[r²SCAN+U] MgNiP₂O₇ [C2]: frequency of the softest optical mode at the Brillouin-zone center = 96 cm-1